Sr4O2IBr3 [Cm] by r2SCAN+D3(BJ) (remark: doubtful) => hole mass (harmonic mean over directions) 2.211 m_e
Li2RbPSe4 [I-42m] by r2SCAN+D4 => hole mass (harmonic mean over directions) 3.626 m_e, highest zone-centre vibration of the computed cell 426.5 cm⁻¹
CsBe4As3 [P4/mmm] by MS0 => hole mass (harmonic mean over directions) 0.275 m_e
Ag2HPS4 [P1] by r2SCAN meta-GGA => hole mass (harmonic mean over directions) 1.250 m_e, shear modulus (Hill average) 10.47 GPa, Young's modulus (Hill average) 27.90 GPa, Poisson's ratio (Hill average) 0.333, longitudinal speed of sound in a polycrystal 3.264 km/s
BaLa2O4 [Fd-3m] by DFT (PBEsol) => hole mass (harmonic mean over directions) 1.298 m_e, shear modulus (Hill average) 28.19 GPa, Young's modulus (Hill average) 76.92 GPa, elastic constant C11 119.2 GPa, elastic constant C12 82.30 GPa
Li2In2STe3 [C2] by r2SCAN meta-GGA => hole mass (harmonic mean over directions) 0.417 m_e
CdMgSSe [Cm] by r2SCAN+D3(BJ)-ATM (remark: doubtful) => hole mass (harmonic mean over directions) 0.642 m_e
SrCrO4 [I41/amd] by DFT-LDA (remark: doubtful) => hole mass (harmonic mean over directions) 5.046 m_e
Al3AsSb2 [P6_3mc] by DFT-LDA (remark: doubtful: the gap is so narrow that the bands may be inverted) => hole mass (harmonic mean over directions) 0.195 m_e
Li2AcAlTe3S [Cm] by DFT (PBEsol) => hole mass (harmonic mean over directions) 0.504 m_e, shear modulus (Hill average) 18.81 GPa, Young's modulus (Hill average) 48.13 GPa, highest zone-centre vibration of the computed cell 424.9 cm⁻¹, Poisson's ratio (Hill average) 0.279, longitudinal speed of sound in a polycrystal 3.374 km/s
Ba4Ge2SeS7 [P1] by PBEsol+D3(BJ) (remark: doubtful) => hole mass (harmonic mean over directions) 0.563 m_e
RbScGeBr6 [P312] by vdW-DF-cx => hole mass (harmonic mean over directions) 2.515 m_e